Calculated properties

* Fe₂CoMnB₄ in Pm, monoclinic: GGA-PBEsol mean distance from the Mn site to its 7 nearest neighbours 2.139 Å
* BiTaO₄ in I4₁/amd, tetragonal: HSE06@PBE calculated band gap 4.03 eV [lab value: BiTaO4 (phase not stated): band gap 2.7 eV]